Calculated properties

orthorhombic tritellurium dichloride (space group C2221) / HSE06 / computed least direct gap: 1.01 eV [experiment: Te3Cl2 (P21/c): optical gap = 1.3 eV (powder, diffuse reflectance)]
Zn2(NH2)F3 (space group Pc) / r²SCAN+rVV10 / density: 4.03 g/cm³ / cohesive energy: 3.54 eV/atom
orthorhombic perovskite sodium magnesium fluoride / r2SCAN / electronic permittivity: 1.90 / lowest optical vibration: 100 cm⁻¹ / highest vibration at Γ, with the longitudinal shift: 595 cm⁻¹ / frequency of Na in step with its own copies: 197 cm⁻¹
tetragonal Pt5PbSi (space group P4/mmm) / r2SCAN / logarithmic mean energy of the phonons that couple in r2SCAN: 9.5 meV / product of λ and the phonons' mean square energy: 32 meV²
rhombohedral Cs2Ta3TcO12 (space group R3m) / BEEF-vdW / net magnetic moment: 0.00 μB per atom
tetragonal BePdS2 (space group P-4m2) / r2SCAN / ratio of the best direction's lattice thermal conductivity to the worst's at 300 K by the Boltzmann equation in r2SCAN: 3.87 / lattice thermal conductivity in its worst direction at 300 K by the Boltzmann equation in r2SCAN: 11.85 W/(m K) / mean width of the phonons, as a share of their frequency, at 300 K by the Boltzmann equation in r2SCAN: 0.4 % / lattice thermal conductivity in its best direction at 300 K by the Boltzmann equation in r2SCAN: 45.86 W/(m K) / free path beyond which half of the heat is carried at 300 K by the Boltzmann equation in r2SCAN: 98.7 nm / mean lattice thermal conductivity with one isotope of each element at 300 K by the Boltzmann equation in r2SCAN: 37.80 W/(m K)
MgPd6SnB (space group F-43m) / r2SCAN / density: 9.82 g/cm³ / energy above competing phases: -9 meV/atom / cohesive energy: 4.50 eV/atom / states at Fermi level: 0.48 per eV per atom
rhombohedral Ag2ZrBr6 (space group R-3) / r2SCAN / electronic permittivity by r2SCAN: 4.49